Simulation summary

germanium interstitial in amorphous SiO$_{2}$ (energetically preferred site of each cell, arithmetic mean over cells) was studied in HSE06 on r2SCAN geometries (remark: not checked against measurements; a learned potential made the glass), where its transition level ε(2+/+) measured from the VBM equals 3.15 eV and its transition level ε(+/0) measured from the VBM equals 3.78 eV.
Within optB88-vdW//r2SCAN+rVV10, the reaction N-H* + MoO2Cl2 → N-MoO2Cl* + HCl at a full inhibitor layer of CF3C2H4SH (bound by CF3C2H4SH + NH2* → C3H4SF3* + NH3; 3.4 per nm²), less one molecule per cell, on amorphous Si3N4 with 4.3 NH2 and 4.3 NH per nm² (1.16 nm² cell) (remark: not checked against measurements; its edge-sharing tetrahedra may be unusually reactive; one patch of a glass that a learned potential made; the reference layer relaxed to a lower form; the slab has a lower form) is found to have a ΔE, separated reactants → adsorbed products of -0.05 eV and a ΔE$_{rxn}$ (separated reactants → separated products) of 0.48 eV.
one Pb atom on a free-standing h-BN monolayer with a four-atom vacancy (one B atom plus its three nearest neighbors removed) was studied in RPBE on r2SCAN+rVV10 geometries (remark: the same calculation in r2SCAN+rVV10 missed its lab check), where its adsorption energy at the most stable site, relative to the isolated atom (positive = bound) equals 0.46 eV and its energy at the global minimum site vs. adatom on the pristine sheet equals -0.44 eV.
The etch step (*O)SiF3 + SF4(g) → *OSF3 + SiF4(g) (SF4 breaking the last Si-O back bond; once the site has reacted with 2 HF) on α-cristobalite SiO$_{2}$(101) surface with 4.9 single silanols/nm² (computational cell spanning 1.63 nm² in the surface plane) was studied in r2SCAN+rVV10, where its O–S distance of the newly created bond at the product geometry equals 1.68 Å.
Within hybrid DFT (HSE06), the N dopant at the O site of amorphous Ga-Zn-O with cation ratio Ga:Zn = 1:5 (O site with d(O–Ga) = 1.87 Å and d(O–Zn) = 2.02, 2.03, 2.12 Å in the defect-free cell, ε$_{F}$ at CBM, μ = ½E(N$_{2}$) and ½E(O$_{2}$)) (remark: a learned potential made the glass; not checked against measurements, and a related check on crystals missed; a single hole may be bound too weakly; one site in one model) is found to have an E$_{form}$, charge state 0 of 4.77 eV.
Within r2SCAN+rVV10//rev-vdW-DF2, Al(CH$_{3}$)F* → Al(CH$_{3}$)* + F* on Rh(111) (remark: this method puts whole depositions too far uphill; the slab's lower magnetic state isn't used) is found to have a reaction energy for separately adsorbed reactants and products of 1.36 eV.
The silver interstitial (Ag$_\text{i}$) in t-ZrO$_{2}$ was studied in r2SCAN with HSE06 band edges (remark: a lower state may be missing; a further charge may be stable), where its max. stable charge state q equals 4 e and its lowest stable charge state q equals -1 e.
the aqueous cleavage of the Ge-S bond of Ge(OH)3-SGeH3 (a cluster model of sulfur-passivated germanium) by OH⁻ (associative pathway, 3 additional explicit waters, etchant concentration 1 mol/L) was studied in LC-ωPBE-D3(BJ)/SMD//B3LYP-D4 (remark: this method missed its lab check), where its Gibbs free energy of the reactant complex relative to the separated reactants at 25 °C equals -7.3 kJ mol⁻¹, its free energy of the Ge–O bond-forming transition state TS1 relative to the isolated reactants at 25 °C equals 39.2 kJ mol⁻¹, its Gibbs free energy of the intermediate (adduct) relative to the separated reactants at 25 °C equals 1.2 kJ mol⁻¹, its Gibbs free energy change ΔG on going from the separated reactants to the second TS (Ge–S scission) at 25 °C equals 11.8 kJ mol⁻¹ and its ΔG(separated reactants → product complex) at 25 °C equals -17.4 kJ mol⁻¹.
The reaction [C2H3O2]* + Ru(chd)(CO)3 → [C2H3O2]Ru(chd)(CO)2* + CO (Ru(chd)(CO)3 = tricarbonyl(1,3-cyclohexadiene)ruthenium) at a full inhibitor layer of acetic acid (bound by AcOH → C2H3O2* + ½ H2; 5.6 per nm²) on bare TiN(100) (1.78 nm² cell, gas at 10 Pa) was studied in transition-state theory on rev-vdW-DF2//r2SCAN+rVV10 (remark: not checked against measurements; from a constrained structure, not a true saddle; its electronic state is in doubt; with estimated vibrations), where its log10 of the surface reaction rate constant relative to the adsorbed state, k in s⁻¹, T = 250 °C equals -29.0.
SiHMe3 adsorbed on Si(100)-(2×1), with one H on each dimer atom (molecular adsorption, coverage 0.85 nm⁻²) was studied in r2SCAN+rVV10, where its shortest nonbonded Si···H distance between adsorbate Si and surface H equals 3.08 Å.
surface-bound NH$_{3}$ on IrSi (011) in the b < a < c axis setting, Si-terminated was studied in RPBE//rev-vdW-DF2 (remark: the same calculation in rev-vdW-DF2 missed its lab check on binding energies), where its harmonic ΔG$_{ads}$ at 200 °C, 10 Pa equals 0.33 eV, its harmonic ΔG$_{ads}$ at 300 °C, 10 Pa equals 0.55 eV and its harmonic ΔG$_{ads}$ at 400 °C, 10 Pa equals 0.77 eV.
an isolated neutral N–Sc atom pair (collision: head-on, energy: CM frame, electronic state: lowest found) was studied in scalar-relativistic CCSD(T) (remark: not checked against measurements; less sure, as one determinant describes the pair poorly), where its minimum approach distance at an energy of 30 eV equals 0.931 Å.